Calculations on an isolated [111] nanowire with a diameter of 0.96 nm, made of AlIr (Pm-3m, No. 221) (28-atom Al<sub>14</sub>Ir<sub>14</sub> repeat unit) with DFT (r2SCAN) (remark: magnetic here, unlike the bulk, perhaps spuriously; functionals differ widely on its moments; another spin state competes) yield a Fermi-level DOS per atom of 0.413 states/(eV atom).

With HSE06-D3(BJ)//r²SCAN+rVV10, we obtain for the reaction [C8H18O3P]* + Ru(tmm)(CO)3 → [C8H18O3P]Ru(tmm)(CO)2* + CO (Ru(tmm)(CO)3 = tricarbonyl(trimethylenemethane)ruthenium) at a full inhibitor layer of octylphosphonic acid (bound by OctPO3H2 + OH* → PC8H18O3* + H2O; 0.7 per nm²) on methylated amorphous SiO<sub>2</sub> with 2.8 Si-CH<sub>3</sub>/nm² and 1.4 OH/nm² (model of SiOCH) (supercell area of 1.45 nm²) (remark: not checked against measurements; one patch of a glass that a learned potential made; the slab may have a lower form) a ΔE<sub>rxn</sub> (separated reactants → adsorbed products) of 0.89 eV.

With rev-vdW-DF2, we obtain for MoCl adsorbed on the Si-terminated (112) surface of tetragonal MoSi<sub>2</sub> precovered with Si at 7.3 nm⁻² (A = 1.24 nm²) (remark: the surface itself rearranges; the layer rearranges into a higher form than its reference, and a lower one may exist; the search may have missed a lower arrangement of the layer) a nearest surface Si distance from adsorbate Mo of 2.48 Å, a nearest-neighbor distance from adsorbate Mo to surface Mo of 3.20 Å and an intra-adsorbate Mo–Cl bond length of 2.39 Å.

With transition-state theory on optB88-vdW//r²SCAN+rVV10, we obtain for bis(ethylcyclopentadienyl)ruthenium adsorbed on a full inhibitor layer of butylamine (bound by BuNH2 → C4H10N* + ½ H2; 2.5 per nm²), less one molecule per cell, on bare ruthenium(0001) (1.57 nm² supercell, gas pressure 10 Pa) (remark: not checked against measurements; with estimated vibrations) a log₁₀ of the equilibrium fractional surface coverage of the undissociated molecule at 250 °C, reactions excluded of -0.4.

With PBEsol (partly with r²SCAN force constants) + T-matrix and Boltzmann transport, we obtain for a Fe interstitial defect (Fe<sub>i</sub>) in zinc-blende GeSi (ordered supercell, q = 0, 2 unpaired spins, defect density 1e20 cm⁻³) (remark: the same calculation in r2SCAN missed its lab check; leaves out scattering by the defect's spin or reorientation; from a small supercell, whose images affect the defect strongly; the real, disordered material conducts heat much less well) a reduction in lattice thermal conductivity at 300 K of 41 % and a 1/κ<sub>defective</sub> − 1/κ<sub>pristine</sub> at 300 K of 6.3 m K/kW.

With r²SCAN+rVV10, we obtain for the reaction AlMe3 → AlMe2* + Me* (dissociative adsorption) on bare amorphous InGaZnO4 (1.16 nm² cell) (remark: not checked against measurements; one patch of a glass that a learned potential made) an energy change on reactant adsorption (adsorbed minus separated) of -2.53 eV, a reaction energy ΔE (separated reactants → product) of -3.40 eV and a reaction energy (from the separated reactants to the product, at the best site found) of -4.03 eV.

Calculations on a freestanding 0.45 nm (100) film of AlRu (Pm-3m, No. 221) (3-atomic-layer slab with two Al-terminated surfaces) with DFT (r2SCAN) (remark: magnetic here, unlike the bulk, perhaps spuriously) yield a geometry-optimised interlayer separation (layers 1 and 2 from the top) of 1.379 Å and a geometry-optimised interlayer separation (layers 2 and 3 from the top) of 1.379 Å.

With PBE0-D3(BJ)//ωB97X-D3(BJ), we obtain for the gas-phase dissociative ionization e⁻ + SiH2(NMe2)2 → SiH(NMe2)2⁺ + H + 2 e⁻ (remark: not checked against measurements) a thermodynamic threshold (T = 0 K) of 9.22 eV.

With DFT (r2SCAN), we obtain for the Σ5 (210)[001] symmetric tilt grain boundary in fcc Ir (bicrystal model of 30 sites under tension normal to the boundary plane, in-plane strain held at zero, 0 K, min. width 3.9 Å, boundary-to-boundary distance 13 Å, 450 eV basis cutoff) (remark: not checked against measurements) a last normal stress before it first gives way of 26.1 GPa.

Calculations on tricarbonyl(cycloheptatriene)molybdenum adsorbed on a full inhibitor layer of bis(dimethylamino)dimethylsilane (bound by SiMe2(NMe2)2 + H* → SiC4H12N* + C2H7N; 1.8 per nm²), less one molecule per cell, on amorphous Al<sub>2</sub>O<sub>3</sub> with 7.2 OH/nm² (supercell area of 1.11 nm²) with optB88-vdW//r²SCAN+rVV10 (remark: not checked against measurements; includes a rearrangement of the surface; one patch of a glass that a learned potential made; the slab has a lower form) yield a molecular ΔE<sub>ads</sub> (negative for binding) of -1.28 eV.

Calculations on the reaction Si-O + HF → Si-F + H-O of one molecule with one Si-O bond in BPSG with an atomic ratio B:P:Si = 3:2:14 (modeled as Si<sub>28</sub>B<sub>6</sub>P<sub>4</sub>O<sub>75</sub>) (reaction product at one 1.6 Å bond chosen for a low-energy saddle point, where the attacked Si had 4 O neighbours and the leaving O had 2 Si, its other bond lying at 138° to this one) with r²SCAN+rVV10 (remark: the glass is a bond-switching model) yield a partial charge of the attacked silicon from Bader analysis of 3.26 e, a QTAIM charge of the leaving O atom of -1.49 e, a Bader charge of the molecule-derived F of -0.85 e and a partial charge (Bader) on the transferred H of 0.69 e.

Calculations on an O atom (in CO; bonded to C) of reacted Co(CO)3(NO) (split into C2CoNO3 (on Rh) and CO (on Rh)) on clean (111) surface of rhodium (at a coverage of 1.01/nm²) with r²SCAN on r²SCAN+rVV10 geometries (remark: other products may be lower) yield a Bader charge on O in the ground state of -1.08 e, a net Bader charge of the core-ionized oxygen atom, core-hole charge included of -0.72 e and a Bader electrons gained by the adsorbate upon core-hole creation (overestimates the charge transfer) of 0.90.